Simulation summary

RbKNaAuF6 (F-43m)
functional: PBEsol
lowest q = 0 optical phonon frequency ν_opt (minus sign if imaginary): -73.12 cm-1

WTiIr2O8 (Cmm2), -0.5% biaxial strain in the (100) plane
functional: PBEsol
theoretical Eg: 0.45 eV